SCAN run on BiSbS3, sheet (remark: doubtful) finished: electron affinity χ = 5.2 eV